{"formula": "amorphous HfO2 with 6.7 OH per nm²", "case": "reaction O-H* + HfCl4 → O-HfCl3* + HCl at a full inhibitor layer of butylphosphonic acid (bound by BuPO3H2 + OH* → PC4H10O3* + H2O; 3.3 per nm²), less one molecule per cell,, 1.19 nm² cell", "xc": "rev-vdW-DF2//r2SCAN+rVV10", "remark": "not checked against measurements; one patch of a glass that a learned potential made", "reaction energy including product desorption, relative to the separated reactants [eV]": -0.98}
{"formula": "HF-mediated Ge–Si bond scission in the SiGe model cluster Ge(OH)3-SiH3 in water", "case": "3 further explicit waters, etchant at 1 mol/L, associative path", "xc": "LC-ωPBE-D3(BJ)/SMD//B3LYP-D4", "remark": "this method missed its lab check", "G(reactant complex) − G(separated reactants) at 25 °C [kJ/mol]": 25.8, "Gibbs free energy at 25 °C of adduct intermediate Int1 referenced to the infinitely separated reactants [kJ/mol]": 47.3, "relative free energy of the bond-cleaved second intermediate bearing a new group on its center (25 °C, sum of isolated reactants set to zero) [kJ/mol]": 182.0, "free energy of the product complex with respect to the isolated reactants at 25 °C [kJ/mol]": -0.4}
{"formula": "reaction of adsorbed EtCp with adsorbed O to form cyclo[C(CHCH3)CHCHCHCH]* and OH* on the Co(0001) surface", "xc": "harmonic transition-state theory on rev-vdW-DF2", "remark": "this method missed its lab check on barriers", "log10 of the forward rate coefficient in s⁻¹ per surface site at 200 °C, for unit coverages of the reactants": 2.3, "log10 of the forward rate coefficient in s⁻¹ per surface site at 300 °C, for unit coverages of the reactants": 4.2, "log10 of the forward rate coefficient in s⁻¹ per surface site at 400 °C, for unit coverages of the reactants": 5.5, "log10 of the reverse rate coefficient in s⁻¹ per surface site at 300 °C, for unit coverages of the reacting species": 5.1}
{"formula": "[Fe(C2H7NO)(H2O)4]2+ in water", "case": "octahedral, quintet, ligand bound by 1 alcohol OH and 1 amine N, protonated at coordinated alcohol O; ligand, in any protonation state: ethanolamine", "xc": "B3LYP-D4/C-PCM with no outer waters", "length of the O–H bond to the most positive H atom [angstrom]": 0.971, "zero-point vibrational energy [kJ/mol]": 519.1, "co-ordination number of the iron centre": 6}
{"formula": "the gas-phase ligand exchange TiCl4 + SiH3N(CH3)2 → Ti(N(CH3)2)Cl3 + SiH3Cl", "xc": "CCSD(T)//ωB97X-D3(BJ)", "remark": "not checked against measurements", "Δ_rH(298 K) [kJ/mol]": -19.8}
{"formula": "electron-impact dissociative attachment of SiHF2 gas forming SiHF and F⁻", "xc": "B2GP-PLYP-D3(BJ)//ωB97X-D3(BJ)", "remark": "not checked against measurements", "thermochemical onset at 0 K [eV]": 1.89}
{"formula": "Pb2ZrTiO6 (PZT 50/50)", "sg": "R3m", "case": "Ru interstitial", "xc": "HSE", "remark": "a lower state may be missing; less sure for a partly filled d or f shell; the host's gap is unsure; this method missed its lab check", "(+4/+5) defect level above the top of the valence band [eV]": 0.71, "(+4/+5) defect level below the bottom of the conduction band [eV]": 3.22, "(+1/+2) defect level above the top of the valence band [eV]": 2.23, "(+1/+2) defect level below the bottom of the conduction band [eV]": 1.70, "(0/+1) defect level above the top of the valence band [eV]": 2.75, "(0/+1) defect level below the bottom of the conduction band [eV]": 1.18}
{"formula": "gas-phase reaction [Zn(SH)2]2 → 2 Zn(SH)2", "xc": "PBE0-D3(BJ)", "remark": "not checked against measurements", "enthalpy change of dissociation at 298 K [kJ/mol]": 107.0, "entropy of reaction at 298 K and 1 bar [J/(mol K)]": 177}
{"formula": "amorphous InGaZnO4", "case": "O atom (bonded to 2 Ga and 1 Zn at 1.85 to 1.96 Å), defect-free, quenched sample 5", "xc": "HSE06 on r2SCAN geometries", "remark": "such values missed their lab check; a learned potential made the glass", "¹⁷O NMR quadrupolar coupling parameter C_Q [MHz]": 6.09}
{"formula": "CCHCHC* → CHCHC* + C* on Ru(0001)", "xc": "rev-vdW-DF2", "remark": "this method missed its lab check", "E_a from the adsorbed reactant [eV]": 1.30}
{"formula": "polar orthorhombic (Pca21) HfO2 with Sr on 6.25% of the cation sites and compensating vacancies on 3.12% of the O sites", "case": "(111) film at 0% biaxial strain, one quasi-random Hf30Sr2O62 cell, single domain, axis 1 the long one and 3 along the polarization as counted from fluorite", "xc": "GGA-PBEsol", "remark": "not checked against measurements", "elastic constant C11 [GPa]": 349, "elastic constant C22 [GPa]": 345, "elastic constant C33 [GPa]": 351, "elastic constant C23 [GPa]": 117, "elastic constant C13 [GPa]": 112, "elastic constant C12 [GPa]": 136}
{"formula": "pristine rhodium (111) substrate", "case": "O atom (in C6H5CoO; bonded to C, and to Rh of the surface) of the adsorbed product of the step CoCp(CO)2 → Co(C5H5)(CO)* + CO*, coverage 1.01 per nm²", "xc": "r2SCAN on r2SCAN+rVV10 geometries", "remark": "the product may have lower forms", "ground-state partial charge on O from Bader analysis [e]": -1.12, "Bader charge on core-ionised O, counting the hole's positive charge [e]": -0.75, "screening electrons gained by the adsorbate with the core hole (Bader count, which overstates charge transfer)": 0.85}
{"formula": "gaseous ReOCl2⁻", "case": "anion of: dichlorooxorhenium", "xc": "ωB97M-V//ωB97X-D3(BJ)", "lowest-energy spin multiplicity": 1}
{"formula": "non-crystalline In-Ga oxide of metal composition In:Ga = 1:1", "case": "metal atom (of those within 4 Å) whose 1s level changes most at an O vacancy (charge +2)", "xc": "LAK on r2SCAN geometries", "remark": "such values missed their lab check; a learned potential made the glass; some sites include a lasting rearrangement of the glass", "mean abs(C_Q) of ⁷¹Ga for 6 sites with Ga as that atom [MHz]": 18.3, "minimum magnitude of C_Q(⁷¹Ga) over 6 such Ga sites [MHz]": 7.9, "⁷¹Ga QCC magnitude (C_Q), max. of 6 sites where the metal is Ga [MHz]": 25.6, "1σ dispersion of the absolute quadrupole coupling constant C_Q of gallium-71 over 6 sites occupied by gallium [MHz]": 8.0}
{"formula": "OH/4H-SiC(0001) (1 OH on every top-layer Si)", "case": "Cl atom (bonded to Al; accepting an H bond from O; one of 3 alike) of intact adsorbed AlCl3, coverage 1.02 per nm²", "xc": "r2SCAN+rVV10", "remark": "an idealized termination", "Cl-Al bond distance [angstrom]": 2.23, "hydrogen-bond distance to the H of the donor O–H group [angstrom]": 2.01, "z − z(top heavy atom of the adsorbate-free surface) [angstrom]": 2.3}
{"formula": "the gas-phase reaction V(CF3)Cl3 → VCl3 + CF3", "xc": "ωB97M-V//PBE0-D3(BJ)", "remark": "unsure, as CCSD(T) disagrees", "bond dissociation enthalpy at 298 K [kJ/mol]": 143.5, "reaction Gibbs free energy at 298 K and 1 bar [kJ/mol]": 92, "reaction Gibbs free energy at 500 K and 1 bar [kJ/mol]": 55, "reaction Gibbs free energy at 700 K and 1 bar [kJ/mol]": 19}
{"formula": "the gas-phase reaction BH2F → BH + HF", "xc": "CCSD(T)//PBE0-D3(BJ)", "remark": "not checked against measurements", "ΔH_rxn at 298 K [kJ/mol]": 469.8}
{"formula": "vapor-phase conversion of MoCl5 to Mo(N(CH3)2)Cl4 by ligand exchange with SiH3N(CH3)2 (byproduct SiH3Cl)", "xc": "r2SCAN-D4//ωB97X-D3(BJ)", "remark": "not checked against measurements", "Δ_rH(298 K) [kJ/mol]": -79.8}
{"formula": "gaseous WCl5(PMe3)⁻", "case": "anion of: pentachloro(trimethylphosphine)tungsten", "xc": "ωB97M-V//ωB97X-D3(BJ)", "lowest-energy spin multiplicity": 3}
{"formula": "amorphous In-Ga-Zn oxide (In:Ga:Zn = 3:1:2)", "case": "O atom (bonded to 1 In, 1 Ga and 2 Zn; to 1 In, 1 Ga and 1 Zn without the defect; 2.77 Å from the defect) at an O vacancy holding two H (charge +2; as one H on metal and a hydroxyl; the missing O was bonded to 1 In, 1 Ga and 2 Zn; nearest metals Zn at 1.7 Å, Ga at 2.0 Å, Zn at 2.1 Å, In at 3.0 Å and Ga at 3.4 Å)", "xc": "r²SCAN", "remark": "such values missed their lab check; a learned potential made the glass; includes a lasting rearrangement of the glass", "¹⁷O NMR quadrupolar coupling parameter C_Q [MHz]": -2.45, "electric field gradient asymmetry parameter": 0.55}
{"formula": "the reaction CH3C(CH2)CH3* → CH3C(CH)CH3* + H* on Al-terminated Al3Ti(110)", "xc": "harmonic transition-state theory on rev-vdW-DF2", "remark": "this method missed its lab check on barriers; the surface itself rearranges", "log10(k_1/s⁻¹), forward step, T = 200 °C": 1.6, "log10(k_1/s⁻¹), forward step, T = 300 °C": 3.3, "log10(k_1/s⁻¹), forward step, T = 400 °C": 4.4, "log10 of the reverse rate coefficient in s⁻¹ per surface site at 300 °C, for unit coverages of the reacting species": 4.3, "log10 of the reaction probability per gas-surface collision at 300 °C": -8.4}
{"formula": "5-layer MoSe2 with AbA CaC AbA CaC AbA stacking", "case": "sites lettered from the bottom, anions in capitals", "xc": "r2SCAN+rVV10", "remark": "not checked against measurements", "average electrostatic potential at the atoms of layer 2 relative to those of layer 1 (layers numbered from the bottom) [mV]": 53.9, "areal density of electrons transferred upward from layer 1 to layer 2 [×10¹² cm⁻²]": -1.58, "average electrostatic potential at the atoms of layer 3 relative to those of layer 2 (layers numbered from the bottom) [mV]": -45.7, "areal density of electrons transferred upward from layer 2 to layer 3 [×10¹² cm⁻²]": 1.54, "average electrostatic potential at the atoms of layer 4 relative to those of layer 3 (layers numbered from the bottom) [mV]": 45.7, "areal density of electrons transferred upward from layer 3 to layer 4 [×10¹² cm⁻²]": -1.54}
{"formula": "electron-impact dissociative attachment of CCl2BrI gas forming CCl2Br and I⁻", "xc": "ωB97M-V//ωB97X-D3(BJ)", "remark": "not checked against measurements", "thermochemical onset at 0 K [eV]": -1.35}
{"formula": "amorphous SiO2 after drying, with 1.4 free OH/nm² and exposed, strained Si centers", "case": "O atom (bonded to C, and to Si of the surface) of intact adsorbed EtCOOH, coverage 0.69 per nm²", "xc": "HSE06 ΔSCF on r2SCAN+rVV10 geometries", "remark": "not checked against measurements; one small patch, and a learned potential made the glass; the surface is metastable, as it has a lower form; at best metastable, as a reacted form is lower", "core-level O 1s binding-energy shift (relative to O bonded to C in gaseous EtCOOH) [eV]": 1.68}